Simulation summary

r2SCAN+rVV10 predicts that a substrate-free Hf0.5Zr0.5O2 film with a thickness of 8 cation layers, cut parallel to the (101) plane of the polar Pca21 crystal (polar axis c, Hf and Zr in alternate planes, in-plane lattice relaxed, with areas as cut, with 1 × (OH⁻ added on the positive face and H⁺ added on the negative face) per 37 Å² cell) (remark: not checked against measurements) has a surface energy γ (mean of both faces, relative to the crystal and free H2O at 0 K) of 1.38 J/m^2, an E_form from bulk monoclinic P21/c and free molecular H2O at 0 K of 433.8 meV per cation and a bulk energy difference ΔE, parent phase minus monoclinic (P21/c) phase of 38.7 meV per cation.